Simulation summary

- antipolar orthorhombic (Pbca) HfO2 co-doped with 3.12 cat.% Ca and 6.25 cat.% Nb, stress-free, one quasi-random Hf29Nb2CaO64 cell: r²SCAN+rVV10 (remark: not checked against measurements) energy relative to the polar orthorhombic Pca2_1 phase -19.7 meV per formula unit